First-principles data

Q: What does r2SCAN give for the (010) face of scandium sesquiselenide (space group Fddd, no. 70) (d_slab = 10.7 Å)?
A: The ionization energy is 5.61 eV.

Task: estimate the HSE06 result for a neutral astatine vacancy in a sheet of LaOAt (supercell size: 24 atoms) (remark: doubtful).
Answer: ionization energy 3.52 eV

Task: estimate the LDA result for a sheet of ReSTe (space group P-1) (2 layers).
Answer: ionization energy 5.22 eV

Task: estimate the r2SCAN result for the (100) face of BaSrSi (space group Pnma, no. 62) (d_slab = 8.4 Å).
Answer: ionization energy 1.91 eV

Task: estimate the HSE06 result for the (100) face of famatinite-type InGa3N4 (d_slab = 11.6 Å).
Answer: ionization energy 4.73 eV

Task: estimate the r2SCAN result for a sulfur dopant on an oxygen site in a sheet of Sr2ZnO2I2 (1 of 8 replaced).
Answer: ionization energy 5.34 eV

Task: estimate the optB88-vdW result for a 2D sheet of Hf2TiSnS8 (space group C2/m, no. 12) (1 monolayer).
Answer: ionization energy 6.75 eV

Q: What does PBEsol give for the (010) face of CaAg2GeF8 (space group Cmmm, no. 65) (d_slab = 3.8 Å)?
A: The ionization energy is 6.33 eV.

Task: estimate the r2SCAN result for the (11-20) face of BeZnS2 (space group Cm, no. 8) (d_slab = 5.4 Å).
Answer: ionization energy 6.52 eV

Task: estimate the TASK result for the (001) face of barium hexafluorostannate (space group Fm-3m, no. 225) (d_slab = 4.5 Å).
Answer: ionization energy 8.90 eV

Task: estimate the SCAN result for the (110) face of cadmium diarsenide (space group Pna2_1, no. 33) (d_slab = 9.9 Å).
Answer: ionization energy 4.78 eV

Q: What does LDA give for the (100) face of Pb2SeTe (space group I4_1/amd, no. 141) (d_slab = 6.3 Å)?
A: The ionization energy is 4.70 eV.